Computed values

Within r2SCAN, a PtSi/Si(100) Schottky junction, with Sc segregated at the interface is found to have an interface energy of 0.291 J/m^2.
Within r2SCAN+rVV10, Au(111) (Fm-3m) grown on Pr2O2S(0001) (P-3m1) (remark: this method failed a lab check: work of separation) is found to have a work of separation of 0.865 J/m^2.
NdAlO3(10-14) (R-3c)/CdZnTe2(100) (P-4m2) [zincblende (110)] was studied in r2SCAN+rVV10 with HSE06 band edges (remark: 4f levels left out), where its valence band offset of NdAlO3 with respect to CdZnTe2 equals -3.00 eV and its conduction band offset of NdAlO3 with respect to CdZnTe2 equals 1.15 eV.
Within r2SCAN+rVV10 with HSE06 band edges, SiGe(110) (F-43m)/CaF2(110) (Fm-3m), fit 2 is found to have a valence band offset of SiGe with respect to CaF2 of 5.97 eV and a conduction band offset of SiGe with respect to CaF2 of -2.51 eV.
Within r2SCAN, Cu5Au (Cmmm) is found to have a shear modulus of elasticity of 50 GPa and a modulus of elasticity in tension of 137 GPa.
ZnO(11-20) (P6_3mc)/GaP(110) (F-43m), fit 2 was studied in r2SCAN+rVV10 with HSE06 band edges, where its valence band offset of ZnO with respect to GaP equals -2.09 eV and its conduction band offset of ZnO with respect to GaP equals -1.78 eV.
NaTmS2(10-14) (R-3m) grown on Ge(100) (Fd-3m) was studied in r2SCAN+rVV10, where its minimum distance across the interface d_min equals 2.44 Å and its interfacial dipole shift equals -1.44 eV.
CdS(10-10) (P6_3mc)/BaSnO3(100) (Pm-3m) was studied in r2SCAN+rVV10 with HSE06 band edges, where its valence band offset of CdS with respect to BaSnO3 equals 1.65 eV and its conduction band offset of CdS with respect to BaSnO3 equals 1.26 eV.
Within r2SCAN+rVV10, SrCaGe(100) (Pnma) grown on NaHoS2(0001) (R-3m) is found to have a work of separation of 1.09 J/m^2, a minimum distance across the interface d_min of 2.74 Å and an interfacial dipole shift of 1.40 eV.
Pnma ZrGe(110) on Fm-3m MgSe(100) was studied in r2SCAN+rVV10 (remark: this method failed a lab check: work of separation), where its work of separation equals 0.743 J/m^2.
Within r2SCAN+rVV10 with HSE06 band edges, Cu3TaSe4(110) (P-43m)/Ge(110) (Fd-3m) is found to have a valence band offset of Cu3TaSe4 with respect to Ge of -1.29 eV and a conduction band offset of Cu3TaSe4 with respect to Ge of 0.433 eV.
Cs2GeF6(111) (Fm-3m)/SiC(111)B (F-43m) was studied in r2SCAN+rVV10 with HSE06 band edges, where its valence band offset of Cs2GeF6 with respect to SiC equals -6.84 eV and its conduction band offset of Cs2GeF6 with respect to SiC equals -0.271 eV.
cubic TiTa3C4 (Pm-3m, no. 221) (partner: Cu(001)) was studied in r2SCAN+rVV10, where its DFT (r2SCAN+rVV10) work of adhesion to the copper (001) surface equals 2.43 J/m^2.
Within r2SCAN+rVV10, P63/mmc Lu(0001) on Fm-3m TiN(100) is found to have a work of separation of 2.62 J/m^2, a minimum distance across the interface d_min of 2.28 Å and a contact potential difference Φ(Lu) − Φ(TiN) of 0.718 eV.
Within r2SCAN+rVV10 with HSE06 band edges, InN(10-10) (P6_3mc)/Cu2HgGeS4(001) (I-42m) is found to have a valence band offset of InN with respect to Cu2HgGeS4 of -0.312 eV and a conduction band offset of InN with respect to Cu2HgGeS4 of -0.711 eV.
Within r2SCAN+rVV10, TiC(100) (Fm-3m) grown on Au(110) (Fm-3m), fit 4 is found to have a work of separation of 1.82 J/m^2, a minimum distance across the interface d_min of 2.05 Å and a contact potential difference Φ(TiC) − Φ(Au) of -0.480 eV.